1. (110) FeRhTaZn surface (F-43m), t_film = 8.5 Å: vdW-DF vacuum work function 4.45 eV
2. Ni2Co3Ru5 (Amm2): SevenNet-l3i5 (machine-learned potential) formation energy per atom 0.13 eV atom⁻¹